Calculations on barium iodide (BaI₂) (Pmn2₁) with r2SCAN meta-GGA yield a net magnetization of 0.0 Bohr magnetons per atom.

Calculations on K₂Li₂Se₂O₇ (Pc) with r2SCAN meta-GGA yield a crystal density of 2.82 g/cm3 and a cohesive energy (E_coh) of 3.87 eV per atom.